Simulation summary

formula; symmetry; system; method; remark; result
AuAg3S2; Ibam; -; LDA; doubtful: it includes the strain energy of another functional's geometry; formation energy 0.00 eV atom⁻¹
CdKAs; P4/nmm; (100) surface plane, film 9.0 angstroms in thickness; PBEsol; -; electron affinity χ 2.95 eV
AgAuCaSr; F-43m; -; HSE06; -; calculated E_g 0.00 eV
AgMg2BaSi; I4mm; (100) surface plane, film 4.5 angstroms in thickness; PBEsol; -; average DOS within approximately ±0.2 eV of the Fermi level 0.508 states/eV per atom
Mo2TaS3Se3; Cm; 2D sheet, number of layers: 1; r2SCAN-L; -; average DOS within approximately ±0.2 eV of the Fermi level 0.354 states/eV per atom
Y3CeS6; P21/m; (010) surface plane, film 7.8 angstroms in thickness; PBEsol; -; "average nearest-neighbour interatomic distance 2.618 Å; film thickness t from the outermost nuclear positions 6.677 Å; closest atom–atom distance 2.519 Å"
Ta3Ti3C4Si2; P-3m1; neutral titanium-on-tantalum antisite defect (TiTa) (3-fold site), 48-atom host supercell, chemical potentials taken from the elemental phases; HSE06; doubtful: it includes the strain energy of another functional's geometry; E_form -0.73 eV
Rh2Pt; P-3m1; neutral Pt-on-Rh antisite, 27-atom cell; r2SCAN; -; average DOS within approximately ±0.4 eV of the Fermi level 1.478 states/eV per atom
Y2CN2O2; P-3m1; -; optB86b-vdW; doubtful: it includes the strain energy of another functional's geometry; formation energy -2.38 eV atom⁻¹
Zn3SiGe2P6; C2; -; PBEsol; -; "polycrystalline longitudinal elastic wave velocity v_l 6.255 km s⁻¹; v_t (polycrystal) 3.603 km s⁻¹; elastic Debye temperature θ_D 443.9 K"
Ge3C; Imm2; -; TPSS; -; V/N 17.6 Å³/atom
PbGeTeO6; P312; -; HSE06; -; "calculated minimum direct band gap 4.017 eV; reciprocal of the direction-averaged inverse hole effective mass 0.606 m_0"
Al3Ni2Ru2Ti; Cm; substitutional molybdenum impurity at the titanium site (MoTi), sublattice concentration 1/4; HSE06; -; substitution energy 2.62 eV
cadmium(II) oxide; I4/mcm; -; rev-vdW-DF2; -; average DOS within approximately ±0.2 eV of the Fermi level 0.103 states/eV per atom
Cs2Lu2Bi2S; I4/mmm; neutral Bi vacancy, 35-atom cell; r2SCAN; -; average DOS within approximately ±0.4 eV of the Fermi level 0.164 states/eV per atom
Sc6Zr2O; C2/m; (100) surface, 17.4 Å film; PBEsol; -; calculated E_g 0.00 eV
LaRhSn3; I4mm; -; PET-MAD-S 1.6 (machine-learned potential); without LO-TO splitting; maximum zone-center phonon frequency (no LO-TO splitting) 228 cm-1
AlIn3As4; R-3m; substitutional antimony impurity at the indium site (SbIn) (site 2 of 2), sublattice concentration 1/12; SevenNet-l3i5 (machine-learned potential); -; substitution energy 0.25 eV
ZnPt2SrGe; I-4m2; -; PBEsol; -; "average DOS within approximately ±0.2 eV of the Fermi level 0.532 states/eV per atom; G_VRH 17.93 GPa; modulus of elasticity (Hill average) 50.92 GPa; elastic modulus C11 132.7 GPa; elastic modulus C12 76.08 GPa; elastic modulus C13 105.9 GPa"
CuAuPt4; P4/mmm; neutral gold vacancy defect (VAu), 24-atom host supercell, chemical potentials taken from the elemental phases; r2SCAN+SOC; doubtful: it includes the strain energy of another functional's geometry; E_form 0.87 eV
manganese gallate; I-4; neutral manganese vacancy defect (VMn), 35-atom host supercell, chemical potentials taken from the elemental phases; r2SCAN+rVV10; -; E_form 4.29 eV
TaCo2NiSi5; P3m1; -; HSE06; doubtful: it includes the strain energy of another functional's geometry; formation energy -0.34 eV atom⁻¹
Nb7Fe6; R-3m; (10-11) surface, 8.4 Å film; r2SCAN+rVV10; -; "average DOS within approximately ±0.2 eV of the Fermi level 0.945 states/eV per atom; spin polarisation in the vicinity of the Fermi level -6.84 %; maximum atom-resolved spin moment 3.073 μB"
Bi2In2Au3; C2/m; (110) surface plane, film 8.1 angstroms in thickness; optB88-vdW; doubtful: it includes the strain energy of another functional's geometry; γ_surf 0.65 J/m2